Calculated properties

[r2SCAN+rVV10] Sb2AsTe2 [C2/m] (remark: doubtful: it includes the strain energy of another functional's geometry): formation energy = -0.05 eV/atom